DFT results

formula  space group  system  method  minimum optical phonon frequency at q = 0 (r2SCAN, imaginary given as negative) [cm^-1]  highest optical phonon frequency at the Gamma point calculated with r2SCAN without LO/TO splitting [cm^-1]  r2SCAN minimum phonon frequency ω_min over cell-doubling modes (< 0 if imaginary) [cm^-1]  phonon ω_min (r2SCAN, negative if imaginary, else 0) [cm^-1]  highest r2SCAN phonon frequency [cm^-1]  ⟨ωph⟩ (r2SCAN) [cm^-1]
PrNiSbO6  P312  element: Ni  r2SCAN, harmonic  123  701  36  0  710  390
ordered OsTe0.75Se1.25  R3  element: Te  r2SCAN+rVV10, harmonic  109  250  72  0  256  183